DFT results

Task: estimate the SevenNet-l3i5+D3(BJ) (machine-learned potential) result for rhombohedral Mg₂TiGeO₆ (No. 146).
Answer: E_f -2.60 eV/atom